DFT results

Calculations on V_O+NH near the interface of amorphous HfO$_2$ on amorphous In$_2$O$_3$ (z = 0.6 Å into amorphous In$_2$O$_3$, with z = 0 at interface 1) with r²SCAN (remark: one site in one model; a lower state of another sort isn't counted; a lower structure may be missing; the passivant doesn't stay bonded at the defect; includes a wider rearrangement of the stack; not checked against measurements) yield a binding energy with respect to a gas-phase NH radical (positive when bound) for E$_F$ at the valence band edge of amorphous In$_2$O$_3$ of 5.07 eV. With HSE06, we obtain for an interfacial O-vacancy–NH complex at the orthorhombic HfO$_2$(100)/amorphous SiO$_2$ interface (orthorhombic HfO$_2$ side, distance to interface 1 = 0.3 Å) (remark: one site in one model; a nearby site is lower; a lower state of another sort isn't counted; includes a wider rearrangement of the stack; its depth differs with its charge; not checked against measurements) an E$_b$ (positive if bound) relative to an isolated NH radical at fixed charge +2 of 1.83 eV.